According to r2SCAN, FeZn2Al3Ga3 in P-62m (remark: doubtful: the cell and its end members may not have kept one structure) has a ΔH_mix relative to FeZn2Al6 (P-62m) and FeZn2Ga6 (P-62m) of -4.456 meV/atom.